Computed values

ωB97M-V//PBE0-D3(BJ) run on the gas-phase reaction SiF3(NHtBu) → SiF3(NH2) + Me2C=CH2 (remark: not checked against measurements) finished: reaction enthalpy at 298 K = 66.3 kJ mol⁻¹, Gibbs free energy change of the reaction at 298 K and 1 bar = 11 kJ mol⁻¹, Gibbs free energy change of the reaction at 500 K and 1 bar = -28 kJ mol⁻¹, Gibbs free energy change of the reaction at 700 K and 1 bar = -67 kJ mol⁻¹